First-principles data

[r2SCAN] RhPdZn₂ in Fm3̄m, #225: real part of the dielectric function at 633 nm = -0.62, optical dielectric constant (imaginary part, 633 nm) = 18
[r2SCAN] ScMgIn₂ in P4/mmm, #123: real part of the dielectric function at 633 nm = -4.0, optical dielectric constant (imaginary part, 633 nm) = 31